LDA gives ZrLuYP3 (space group #63) a density of states within about 0.4 eV of the Fermi level of 0.280 states/eV per atom.
HISS gives WO3 (space group P21/c) a calculated band gap of 3.7 eV. When WO3 (phase not stated) is measured, the band gap is 2.7 eV (indirect, approximate).